## VNi7Ge2 (I4/mmm)
PBEsol results
mean density of states in a window of roughly ±0.2 eV centred on EF: 0.442 states/eV per atom

## PbHg2Te3 (P-3m1), at 3 GPa
r2SCAN results
calculated energy gap: 0.00 eV

## Zr9Pd11 (I4/m), at 4 GPa
r2SCAN results
ΔV/V0: -2.550 %

## GdAgOSe (P4/nmm)
r2SCAN results
V/N: 18.6 A^3/atom